- BaAl2 (Fd-3m, cubic), at the lattice parameters of CaAl2: DFT (r2SCAN) K0 90 GPa
- Sr2TiSnO6 (P4/mmm, tetragonal): rigid-ion Morse (force field) K0 161 GPa
- Li3In (Fm-3m): revPBE K0 24 GPa
- ordered TlBr0.5I0.5 (P4/mmm, tetragonal): BLYP K0 14 GPa
- ordered Cd0.5Hg0.5Se0.5Te0.5 (Pmm2, orthorhombic): DFT (PBE) K0 39 GPa
- platinum: DFT (PBE) K0 250 GPa; vs measured: bulk modulus = 277 GPa (fcc)
- bcc tantalum: DFT (LDA) K0 220 GPa; vs measured: bulk modulus = 200 GPa (300 K)
- PbSnBr6 (P312, trigonal): rev-vdW-DF2 K0 9 GPa
- GaAl3As3Bi (R3m, rhombohedral): PET-MAD-S 1.6+D3(BJ) (machine-learned potential) K0 61 GPa
- Pb2HfTaO6 (P4/mmm, tetragonal): MACE-MPA-0 (machine-learned potential) K0 168 GPa
- Mg4SnN4 (P-43m, cubic): PET-OMAD-S (machine-learned potential) K0 116 GPa
- FeNiS2 (Fd-3m, cubic): PET-OMat-S (machine-learned potential) K0 112 GPa
- Mg2TeSe (P-6m2): DFT (PBEsol) K0 56 GPa
- BAs (P63mc), on the lattice of BP: DFT (PBEsol) K0 262 GPa; vs measured: unstrained BAs (cubic, F-43m): bulk modulus = 142 GPa (single crystal)
- GeS (Fm-3m), on the lattice of GeSe: rev-vdW-DF2 K0 38 GPa; vs measured: unstrained GeS (alpha-SnS type, Pnma): bulk modulus = 40.7 GPa
- ordered ZnSe0.5Te0.5 (R3m, rhombohedral): MACE-MPA-0 (machine-learned potential) K0 49 GPa
- cubic perovskite BaMoO3 (Pm-3m, cubic): DFT (PBEsol) K0 198 GPa
- ordered CuAl0.5Ga0.5O2 (P-3m1, trigonal): DFT (PBE) K0 159 GPa
- RuCoSi4 (P4/mmm, tetragonal): DFT (r2SCAN) K0 195 GPa
- SrCu2S2 (I4/mmm, tetragonal), at the lattice parameters of BaCu2S2: DFT (r2SCAN) K0 54 GPa
- lead(II) sulfide (I4/mmm, tetragonal): r²SCAN+rVV10 K0 61 GPa; vs measured: PbS (Fm-3m): bulk modulus = 52.9 GPa
- B2 LiAg: DFT (PBE) K0 43 GPa
- Al4P3As (Pm): PET-OMat-S (machine-learned potential) K0 79 GPa
- La5YO9 (P3m1, trigonal): SevenNet-0 (machine-learned potential) K0 112 GPa
- Hg2ZnTe3 (C2, monoclinic): PET-OMat-S (machine-learned potential) K0 16 GPa
- Y3Al5N8 (Cm, monoclinic): PET-OMat-S (machine-learned potential) K0 143 GPa
- ordered Ta0.5Nb0.5Co3 (P4/mmm, tetragonal): MACE-MPA-0 (machine-learned potential) K0 239 GPa
- simple hexagonal tin: DFT (PBEsol) K0 56 GPa; vs measured: Sn (I41/amd): bulk modulus = 54.2 GPa (isothermal)
- GeSi2O6 (C2): DFT (PBE) K0 37 GPa
- mackinawite (iron(II) sulfide) (P4/nmm, tetragonal), at the lattice parameters of FeSe: r²SCAN+rVV10 (remark: doubtful) K0 25 GPa; vs measured: unstrained FeS (troilite, P-62c): bulk modulus = 82 GPa (single crystal, diamond-anvil XRD)
- ordered RbTa0.5Nb0.5O3 (P4/mmm, tetragonal): DFT (r2SCAN) K0 198 GPa
- ordered Mg2Sn0.25Si0.25Ge0.5 (I4/mmm, tetragonal): PET-OMat-S (machine-learned potential) K0 45 GPa